DFT results

| crystal | case | theory | remark | result |
|---|---|---|---|---|
| bilayer of H-WSTe (Te-W-S from the bottom) on WSe2 in AbA AbA stacking | anion positions in capital letters, lowest plane first, strained to remove the lattice mismatch | rev-vdW-DF2 | not checked against measurements | Δφ (electrostatic potential in vacuum, above minus below) -1328.6 mV |
| bilayer of WSSe (S-W-Se from the bottom) on MoSe2 midway between AbA BcB and AbA CaC stacking | anion positions in capital letters, lowest plane first, strained to remove the lattice mismatch | optB86b-vdW | not checked against measurements | Δφ (electrostatic potential in vacuum, above minus below) 666.4 mV |
| 5-layer stack of MoS2 in AbA BcB CaC AcA CaC stacking | stacking sequence read from the bottom up, capital letters denote anions | HSE06-D3(BJ) on r²SCAN+rVV10 geometries | not checked against measurements | Δφ (electrostatic potential in vacuum, above minus below) -103.1 mV; perpendicular 2D polarization P_⊥ (positive from bottom to top) -0.913 pC/m |
| a parallel bilayer of SnSe2 on GaSe in AbbA AbC stacking | sites lettered from the bottom, anions in capitals, strained to a common lattice | HSE06-D3(BJ) on r²SCAN+rVV10 geometries | not checked against measurements | Δφ (electrostatic potential in vacuum, above minus below) -32.3 mV |
| AcBbA BcCaB-stacked α-In2Se3 bilayer with the fourfold-coordinated sides facing inward | +1% in-plane biaxial strain, sites labeled bottom to top, uppercase for anions and lowercase for cations | HSE06-D3(BJ) on r²SCAN+rVV10 geometries | not checked against measurements; a layer's own planes slip at some shifts, so it may keep its form only by symmetry | Δφ (electrostatic potential in vacuum, above minus below) 6.3 mV |
| stack of α-In2Se3-type Ga2Se3 (fourfold side down), α-In2Se3-type Ga2Se3 (fourfold side down) and α-In2Se3-type Ga2Se3 (fourfold side up) (bottom to top) in AbBcA BcCaB CbAaC stacking | stacking sequence read from the bottom up, capital letters denote anions | LDA | not checked against measurements; rough, as the gap is nearly or fully closed | Δφ (electrostatic potential in vacuum, above minus below) -851.1 mV; perpendicular 2D polarization P_⊥ (positive from bottom to top) -7.536 pC/m |
| parallel bilayer of GaSe-type AlS on H-MoTe2 in AbA BccB stacking | anion positions in capital letters, lowest plane first, strained to remove the lattice mismatch | rev-vdW-DF2 in Quantum ESPRESSO on VASP's geometries | not checked against measurements | Δφ (electrostatic potential in vacuum, above minus below) 47.8 mV |
| monolayer H-MoSTe (Te-Mo-S from bottom to top) on monolayer MoSe2 with AbA BaB stacking | anion positions in capital letters, lowest plane first, strained to remove the lattice mismatch | rev-vdW-DF2 | not checked against measurements | Δφ (electrostatic potential in vacuum, above minus below) -1306.4 mV; rigid-layer shear (C) mode frequency 19.9 cm^-1; layer-breathing mode (LBM) frequency for rigid layers 30.9 cm^-1 |
| AbA-BaB-AcA-stacked MoSe2/WSe2/WSe2 heterotrilayer (bottom layer first) | anion positions in capital letters, lowest plane first, strained to remove the lattice mismatch | HSE06-D3(BJ) on r²SCAN+rVV10 geometries | not checked against measurements | Δφ (electrostatic potential in vacuum, above minus below) -16.4 mV; perpendicular 2D polarization P_⊥ (positive from bottom to top) -0.145 pC/m |
| an antiparallel bilayer of WS2 on MoS2 in AbA CbC stacking | sites lettered from the bottom, anions in capitals, strained to a common lattice | optB86b-vdW | not checked against measurements | Δφ (electrostatic potential in vacuum, above minus below) 33.3 mV; rigid-layer shear (C) mode frequency 14.8 cm^-1; layer-breathing mode (LBM) frequency for rigid layers 30.6 cm^-1 |
| antiparallel bilayer of GaSe-type AlTe on InSe in AbbA BaaB stacking | anion positions in capital letters, lowest plane first, strained to remove the lattice mismatch | rev-vdW-DF2 | not checked against measurements | Δφ (electrostatic potential in vacuum, above minus below) 163.3 mV; rigid-layer shear (C) mode frequency 12.2 cm^-1; layer-breathing mode (LBM) frequency for rigid layers 24.6 cm^-1 |
| 180°-twisted SnS2 bilayer with AbC AcB stacking | -2% in-plane biaxial strain, sites labeled bottom to top, uppercase for anions and lowercase for cations | rev-vdW-DF2 | not checked against measurements | Δφ (electrostatic potential in vacuum, above minus below) 11.7 mV; rigid-layer shear (C) mode frequency 19.3 cm^-1; layer-breathing mode (LBM) frequency for rigid layers 32.4 cm^-1; V_top − V_bottom (mean electrostatic potential at each layer's atoms) 12.7 mV |
| R-type (parallel) bilayer GaSe with the stacking sequence AbbA BccB | stacking sequence read from the bottom up, capital letters denote anions | optB86b-vdW | not checked against measurements | Δφ (electrostatic potential in vacuum, above minus below) -24.3 mV; rigid-layer shear (C) mode frequency 13.5 cm^-1; layer-breathing mode (LBM) frequency for rigid layers 25.0 cm^-1; V_top − V_bottom (mean electrostatic potential at each layer's atoms) -24.7 mV |
| parallel bilayer of Bi2Se3 on InSe midway between AbbA BcAbC and AbbA CaBcA stacking | anion positions in capital letters, lowest plane first, strained to remove the lattice mismatch | optB86b-vdW | not checked against measurements | Δφ (electrostatic potential in vacuum, above minus below) -12.1 mV |
| a 5-layer stack of BN in Ab Bc Cb Ac Cb stacking | sites lettered from the bottom, anions in capitals | HSE06-D3(BJ) on r²SCAN+rVV10 geometries | not checked against measurements | Δφ (electrostatic potential in vacuum, above minus below) 109.2 mV; perpendicular 2D polarization P_⊥ (positive from bottom to top) 0.967 pC/m |
| 5-layer-thick WS2 film stacked AbA-BaB-AcA-CbC-BcB | stacking sequence read from the bottom up, capital letters denote anions | HSE06-D3(BJ) on r²SCAN+rVV10 geometries | not checked against measurements | Δφ (electrostatic potential in vacuum, above minus below) -99.8 mV; perpendicular 2D polarization P_⊥ (positive from bottom to top) -0.884 pC/m |
| parallel heterobilayer of PtSe2 on GaSe with AbbA CaB stacking | anion positions in capital letters, lowest plane first, strained to remove the lattice mismatch | HSE06-D3(BJ) on r²SCAN+rVV10 geometries | not checked against measurements | Δφ (electrostatic potential in vacuum, above minus below) -75.9 mV |
| H-MoSTe/WSe2 van der Waals bilayer with AbA CbC stacking (Janus monolayer on top, ordered Te-Mo-S upward) | anion positions in capital letters, lowest plane first, strained to remove the lattice mismatch | optB86b-vdW | not checked against measurements | Δφ (electrostatic potential in vacuum, above minus below) -1352.9 mV; rigid-layer shear (C) mode frequency 8.2 cm^-1; layer-breathing mode (LBM) frequency for rigid layers 24.5 cm^-1 |
| antiparallel bilayer of HfS2 on ZrS2 midway between AbC AcB and AbC BaC stacking | anion positions in capital letters, lowest plane first, strained to remove the lattice mismatch | HSE06-D3(BJ) on r²SCAN+rVV10 geometries | not checked against measurements | Δφ (electrostatic potential in vacuum, above minus below) 14.4 mV |
| parallel bilayer of WSi2N4 on MoSi2N4 in AbBcBbA BcCaCcB stacking | anion positions in capital letters, lowest plane first, strained to remove the lattice mismatch | HSE06-D3(BJ) on r²SCAN+rVV10 geometries | not checked against measurements | Δφ (electrostatic potential in vacuum, above minus below) 127.7 mV |
| parallel bilayer of HfS2 on H-MoTe2 in AbA CaB stacking | anion positions in capital letters, lowest plane first, strained to remove the lattice mismatch | HSE06-D3(BJ) on r²SCAN+rVV10 geometries | not checked against measurements | Δφ (electrostatic potential in vacuum, above minus below) 60.3 mV |
| 5-layer stack of WSe2 in AbA CaC BcB CaC AcA stacking | stacking sequence read from the bottom up, capital letters denote anions | HSE06-D3(BJ) on r²SCAN+rVV10 geometries | not checked against measurements | Δφ (electrostatic potential in vacuum, above minus below) 45.1 mV; perpendicular 2D polarization P_⊥ (positive from bottom to top) 0.399 pC/m |
| parallel bilayer of boron phosphide on WS2 in AbA Ab stacking | anion positions in capital letters, lowest plane first, strained to remove the lattice mismatch | rev-vdW-DF2 | not checked against measurements | Δφ (electrostatic potential in vacuum, above minus below) 86.9 mV |